Simulation summary

RhPtAg [P2/m], (1+1) SL by DFT-PBEsol => density of states within about 0.4 eV of the Fermi level 1.208 states/eV per atom, shear modulus (Hill average) 78.42 GPa, Young's modulus (Hill average) 210.0 GPa, Poisson's ratio (Hill average) 0.339, longitudinal speed of sound in a polycrystal 4.627 km/s, transverse speed of sound in a polycrystal 2.284 km/s
K6OSeS [P3m1], 1 + 1 superlattice by AM05 => hole mass (harmonic mean over directions) 1.457 m_e
Au4TiCu [C2/m], (2+2) SL by EAM (force field) (remark: doubtful: it relaxed to a cell whose proportions differ from the given one's by over 8%) => bulk modulus 146 GPa
BaSrNi2Sn2 [Cm], (1+1) SL by SevenNet-0 (machine-learned potential) => elastic Debye temperature 178.9 K
post-perovskite CaIrO3 by DFT-r2SCAN => density of states within about 0.4 eV of the Fermi level 0.306 states/eV per atom, largest spin moment on one atom 0.512 μB
ZnSnO3, ultrathin sheet by r²SCAN+rVV10 (remark: doubtful) => work function 5.45 eV
AcHClI [R3m] by rVV10 => electron effective mass 0.64 m_e
Po3Bi2, sheet, two layers, parallel, Po over a deeper Po by HSE06+D3 => lattice constant a 4.463 Å, mean distance to the nearest neighbour 3.166 Å, height between the outermost atoms 18.17 Å, spacing of the two layers' centres 10.46 Å
TaFe4Zn [F-43m] by MACE-MPA-0 (machine-learned potential) => bulk modulus 185 GPa
MgPb2SnSe2S2 [Cm], 1 + 1 superlattice by DFT-PBEsol (remark: doubtful: the gap is so narrow that the bands may be inverted) => electron effective mass 0.22 m_e
YTi2Co [P21/m] by DFT-r2SCAN => density of states within about 0.4 eV of the Fermi level 1.203 states/eV per atom
Ca2Mn2SbAsH2 [P21/m], (2+2) SL by SevenNet-l3i5 (machine-learned potential) (remark: not the ground state) => shear modulus (Hill average) 15.04 GPa, Young's modulus (Hill average) 37.96 GPa, Poisson's ratio (Hill average) 0.262, longitudinal speed of sound in a polycrystal 3.238 km/s, transverse speed of sound in a polycrystal 1.839 km/s, elastic Debye temperature 231.7 K
LaOH [F-43m] by DFT-PBEsol => formation energy -2.27 eV/atom
Ag2SnAsS4 [P1] by DFT-PBEsol => density of states within about 0.4 eV of the Fermi level 0.366 states/eV per atom
1T-CrTe2 by r²SCAN+rVV10 => formation energy -0.36 eV/atom
Cs2LaScCd2S6 [C2/m], (1+1) SL by SOGGA => formation energy -1.38 eV/atom